{"compound": "Rb2Rh(NO3)5·H2O", "space_group": "P-1", "method": "DFT-r2SCAN", "Rb 4p orbital occupancy per atom": 6.0, "VBM-referenced center of mass of the occupied Rb 4p partial DOS [eV]": -8.70, "Rh 4d orbital occupancy per atom": 7.3, "VBM-referenced center of mass of the occupied Rh 4d partial DOS [eV]": -1.70, "N 2p orbital occupancy per atom": 1.8, "VBM-referenced center of mass of the occupied N 2p partial DOS [eV]": -8.13}
{"compound": "Sc8C3OS3", "space_group": "R-3m", "method": "DFT-r2SCAN", "S 3p orbital occupancy per atom": 4.8, "occupied S 3p band centre relative to EF [eV]": -4.90}